Computed values

When HfSc3Ge4Sb4 (No. 107) is calculated with PET-OMAD-S (machine-learned potential), the bulk modulus is 84 GPa. We ran MACE-MPA-0 (machine-learned potential) on Nb5Rh (No. 10) and found that its bulk modulus is 213 GPa. We ran DFT (PBEsol) on Sc5GaN6 (No. 12) and found that its bulk modulus is 216 GPa. When ZrCo2Al (Pm-3m) is calculated with MACE-MPA-0 (machine-learned potential), the bulk modulus is 157 GPa. We ran PET-OMat-S (machine-learned potential) on MnNbO4 (No. 119) (remark: doubtful: it relaxed to a cell whose proportions differ from the given one's by over 8%) and found that its bulk modulus is 153 GPa. We ran PET-OMat-S (machine-learned potential) on Nb2Ir9Rh (No. 123) and found that its bulk modulus is 306 GPa. We ran MACE-MPA-0 (machine-learned potential) on half-Heusler ZrNiBi and found that its bulk modulus is 117 GPa. We ran PET-OMat-S (machine-learned potential) on Ag4Cu5 (No. 12) and found that its bulk modulus is 110 GPa.